DFT results

[r2SCAN+rVV10] tetragonal YSi2(001)/tetragonal SnO(001) stack: smallest cross-interface atomic separation = 3.09 Å, interface dipole Δ = 0.49 eV
[r2SCAN+rVV10 with HSE06 band edges] cubic ZnSe(100)/orthorhombic LaYO3(100): valence band step from the substrate to the film = 2.03 eV, conduction band step from the substrate to the film = -1.99 eV